Calculated properties

Task: estimate the DFT (PBE) result for the (100) surface of YNi<sub>2</sub>Ge<sub>2</sub> (yttrium nickel germanide) (I4/mmm) (slab thickness = 4.1 Å).
Answer: DOS within ~0.2 eV of E<sub>F</sub> 0.677 states/eV per atom

Task: estimate the DFT (PBE) result for CaZn<sub>2</sub>Sb<sub>2</sub> (calcium zinc antimonide) (P-3m1).
Answer: DOS within ~0.2 eV of E<sub>F</sub> 0.043 states/eV per atom

Q: What does DFT (PBEsol) give for a (0001)-oriented rhombohedral bismuth surface (slab thickness = 15.3 Å) (remark: doubtful)?
A: The DOS within ~0.2 eV of E<sub>F</sub> is 0.142 states/eV per atom.

Task: estimate the DFT (r2SCAN) result for the (11-20) surface of RuCuAl<sub>4</sub> intermetallic (R-3m) (slab thickness = 8.1 Å).
Answer: DOS within ~0.2 eV of E<sub>F</sub> 0.433 states/eV per atom

Task: estimate the DFT (LDA) result for the (11-20) surface of ZrTiN<sub>2</sub> (zirconium titanium nitride) (R-3m) (slab thickness = 6.2 Å) (remark: doubtful).
Answer: DOS within ~0.2 eV of E<sub>F</sub> 0.506 states/eV per atom

Q: What does DFT (PBEsol) give for RuCoAl<sub>2</sub> intermetallic (P4/mmm)?
A: The DOS within ~0.2 eV of E<sub>F</sub> is 0.537 states/eV per atom and the average Fermi velocity is 4.067 10⁵ m/s.

Q: What does DFT (PBEsol) give for L11 NiCu (R-3m) (remark: doubtful)?
A: The DOS within ~0.2 eV of E<sub>F</sub> is 0.845 states/eV per atom.

Q: What does DFT (PBEsol) give for YCuCoP<sub>2</sub> (yttrium copper cobalt phosphide) (I-4m2)?
A: The DOS within ~0.2 eV of E<sub>F</sub> is 0.349 states/eV per atom.

Q: What does DFT (LDA) give for a (001) film of NaHg (about 8 Å thick)?
A: The DOS within ~0.2 eV of E<sub>F</sub> is 0.442 states/eV per atom.

Q: What does DFT (PBE) give for NbMo intermetallic (P2/m)?
A: The DOS within ~0.2 eV of E<sub>F</sub> is 0.607 states/eV per atom.

Task: estimate the DFT (PBE) result for a film, in (110) orientation, of VFe intermetallic (≈10-Å-thick layer) (remark: doubtful).
Answer: DOS within ~0.2 eV of E<sub>F</sub> 1.140 states/eV per atom, spin polarization P close to the Fermi level 24.23 % and largest local spin magnetic moment μ<sub>spin</sub> 1.194 μB

Task: estimate the revPBE result for the (10-10) surface of TaNbC2 (R-3m) (5.5 Å film).
Answer: DOS within ~0.2 eV of E<sub>F</sub> 0.358 states/eV per atom

Task: estimate the PBE+SOC result for a (010)-oriented CrB-type zirconium monosilicide surface (slab thickness = 19.9 Å).
Answer: DOS within ~0.2 eV of E<sub>F</sub> 0.580 states/eV per atom

Q: What does DFT (PBE) give for NiTi2 (Fm-3m)?
A: The DOS within ~0.2 eV of E<sub>F</sub> is 1.739 states/eV per atom.

Task: estimate the DFT (LDA) result for a (110) film of LiAg2Ge (about 9 Å thick, with Pd for the outermost Ag).
Answer: DOS within ~0.2 eV of E<sub>F</sub> 0.333 states/eV per atom

Q: What does DFT (PBE) give for CoFe intermetallic (P-6m2) (remark: doubtful)?
A: The DOS within ~0.2 eV of E<sub>F</sub> is 1.828 states/eV per atom and the average Fermi velocity is 2.452 10⁵ m/s.